{"formula": "Cs2RbInCl6", "sg": "P1", "xc": "r²SCAN+rVV10", "formation enthalpy [eV atom⁻¹]": -2.01}
{"formula": "K4MgTe3O12", "sg": "P1", "xc": "r2SCAN meta-GGA", "formation enthalpy [eV atom⁻¹]": -1.59}
{"formula": "W2CoBe2", "sg": "Immm", "xc": "r2SCAN meta-GGA", "formation enthalpy [eV atom⁻¹]": -0.12}
{"formula": "LiNi2RhO4", "sg": "Cmmm", "xc": "r²SCAN+U", "formation enthalpy [eV atom⁻¹]": -1.36}